Calculated properties

According to HSE06 hybrid DFT, CdPb3S2Te2 (Pm) has a calculated max. energy gap near E_F of 0.822 eV and a calculated HOMO-LUMO gap of 0.822 eV. According to DFT-LDA, Pb_In in a sheet of ordered In0.5Ga0.5Te (1 of 9 replaced) has a calculated max. energy gap near E_F of 0.811 eV and a calculated HOMO-LUMO gap of 0.000 eV.